Calculations on the (0001) surface of NiGeTeO6 (P-31c) with r²SCAN+U yield an ionization energy of 7.2 eV.
Calculations on the (102) surface of CuLaOSe (P4/nmm) with DFT (r2SCAN) yield an ionization energy of 3.6 eV.